{"formula": "sapphire (Al2O3)", "case": "yttrium-for-aluminum substitution paired with a vacancy on the oxygen sublattice, charge -1, spin 1/2, about C1 symmetry, nucleus: Al with 5 O at 1.82 to 2.05 Å, 2.7 Å from the atom with the most spin", "xc": "PBEsol on HSE06 geometries", "remark": "the isotropic part lacks core polarization", "isotropic hyperfine parameter a for ²⁷Al [MHz]": 451, "²⁷Al anisotropic hyperfine constant b (A∥ = a + 2b) [MHz]": 20.7}
{"formula": "wurtzite AlN", "case": "zirconium-for-aluminum substitution paired with a nitrogen interstitial, charge +1, spin 1/2, about C1 symmetry, nucleus: Al with 4 N at 1.79 to 1.86 Å, 1.79 Å from the atom with the most spin", "xc": "PBEsol on HSE06 geometries", "remark": "the isotropic part lacks core polarization", "isotropic hyperfine parameter a for ²⁷Al [MHz]": -8.41, "²⁷Al anisotropic hyperfine constant b (A∥ = a + 2b) [MHz]": 1.36}